Q: What does PBEsol on HSE06 geometries give for the Ga-vacancy pair (Ga_Al–Vac_N) in wurtzite AlN (P63mc) (charge 0, spin 1/2, about C1 symmetry, nucleus: Al with 3 N at 1.88 to 1.91 Å, 3.09 Å from the atom with the most spin) (remark: the isotropic part lacks core polarization)?
A: The a_iso(²⁷Al) is 114 MHz and the ²⁷Al anisotropic hyperfine constant b (A∥ = a + 2b) is 8.23 MHz.

Q: What does rev-vdW-DF2 give for SiH2Br2 adsorbed on a Si-terminated ZrSi2(021) slab (axes c < a < b)?
A: The change in zero-point energy upon adsorption is 0 eV, the net adsorbate charge (Bader partitioning of the electron density) is -0.14 e, the Δφ on adsorption at 0.92 nm² per adsorbate is 0.11 eV and the highest adsorbate normal-mode frequency (harmonic approximation) is 2186 1/cm.